DFT results

crystal & space group & functional & plasma energy [eV] & root mean square Fermi speed [×10⁶ m/s] & states of both spins at Fermi level [per eV per atom] & electron phonon coupling lambda & transport electron phonon coupling & phonon energy below which half of the transport coupling lies [meV] \\
\hline
intermetallic NiIr$_{2}$ & Immm, #71 & PBEsol with spin–orbit coupling & 5.7 & 0.40 & 1.02 & 0.34 & 0.35 & 19 \\
CaPtSi$_{3}$ (calcium platinum silicide) & I4mm, #107 & PBEsol with spin–orbit coupling & 4.5 & 0.69 & 0.28 & 0.44 & 0.43 & 20 \\